Computed values

When Sb₃Se₄ (space group No. 12) is calculated with r2SCAN+rVV10, the R at λ = 450 nm is 57 %, the R at λ = 550 nm is 52 %, the R at λ = 633 nm is 53 % and the R at λ = 650 nm is 52 %.